First-principles data

PBEsol run on V-Rh compound VRh5 in Cmmm, no. 65, (010) facet, 22.5 Å film finished: surface energy = 2.54 J/m2
LDA run on Ge4SSe3 in P21, no. 4, gallium dopant on a germanium site (Ga_{Ge}) (site 4 of 4), 1 in 16 (remark: doubtful: it includes the strain energy of another functional's geometry) finished: substitution energy = 0.03 eV
PBEsol run on Hf3GeCN in P-3m1, no. 164 finished: elastic constant C33 = 315.1 GPa, elastic constant C44 = 139.7 GPa, Poisson's ratio (Hill average) = 0.249
LDA run on Ti-Mn-Al compound Ti3Mn8Al in P3m1, no. 156, hafnium dopant on a titanium site (Hf_{Ti}) (next to 3 Al, 12 Mn and 1 Ti), 1 in 9 (remark: doubtful: it includes the strain energy of another functional's geometry) finished: substitution energy = 0.17 eV
PET-MAD-S 1.6+D3(BJ) (machine-learned potential) run on K3RbCl8F4 in I4/mmm, no. 139 finished: formation energy = -1.61 eV/atom
r²SCAN+D3(BJ)-ATM run on NaBC(11-20) surface in P63/mmc, no. 194, 8.4 Å film finished: surface energy = 1.65 J/m2
PBEsol run on VCr2Mn in F-43m, (110) surface, 6.0 Å film (remark: doubtful) finished: work function = 4.92 eV
HSE06 run on niobium vanadium carbide NbV2C2 in R-3m, no. 166, (11-20) facet, 10.5 Å film finished: work function = 3.57 eV
PBEsol run on YNi4ZnSn2 in R-3m, (11-20) surface, 10.5 Å film finished: surface energy = 1.43 J/m2
HSE06 run on gallium aluminum antimonide GaAl7Sb8 in P3m1, no. 156, titanium dopant on an aluminum site (Ti_{Al}) (site 3 of 7), 1 in 21 finished: computed gap between filled and empty levels = 0.478 eV, net spin moment of the cell = 1 μB, largest spin moment on one atom = 0.939 μB
r2SCAN run on Cu-Zn-Al compound CuZn2Al in I4/mmm, no. 139, (100) facet, 5.6 Å film (remark: doubtful) finished: density of states within about 0.2 eV of the Fermi level = 0.337 states/eV per atom
rVV10 run on Ca-Rh-Sn compound Ca3RhSn3 in C2/m, no. 12, (110) facet, 8.4 Å film (remark: doubtful: it includes the strain energy of another functional's geometry) finished: surface energy = 0.93 J/m2
r2SCAN run on Tl3TeO3F3 in R3, no. 146 finished: lattice constant a = 6.145 Å, lattice constant c = 17.55 Å
HSE06 run on MgAg3Ga3 in R-3m, (10-11) surface, 12.6 Å film (remark: doubtful) finished: density of states within about 0.2 eV of the Fermi level = 0.234 states/eV per atom
HSE06 run on Hf2TiSi2 in P4/mbm, (100) surface, 10.1 Å film (remark: doubtful: it includes the strain energy of another functional's geometry) finished: surface energy = 2.62 J/m2
PET-OMAD-S (machine-learned potential) run on tungsten germanide WGe2 in I4/mmm, no. 139, rhenium dopant on a tungsten site (Re_{W}), 1 in 9 finished: substitution energy = 0.24 eV